Simulation summary

formula	system	functional	remark	distance between the sulfur solute and its closest tantalum neighbor [Å]	distance between the sulfur solute and its closest iridium neighbor [Å]	Bader partial charge of the S impurity atom [e]	V_Voronoi of the S solute [Å³]
S at the coincidence interface of Ir(111) with bcc Ta(110)	most stable site, one solute atom per 0.77 nm², matched at 6:5 surface cells, rotated by 19.5°, Ta strained by 0.8% and -1.3%	DFT-r2SCAN	an idealized interface, with no sites tried inside the Ta	2.22	3.01	-1.45	13.3